Crystal & Case & Functional & Remark & Incorporation energy (negative if favourable) [eV] \\
\hline
InP(110) surface without adsorbates & reaction Zn (adatom) + In (top layer) → Zn (top layer) + In (adatom) (incorporation of an adatom), 1.47 nm² slab cell & ωB97M-V//r2SCAN+rVV10 & not checked against measurements & -0.56 \\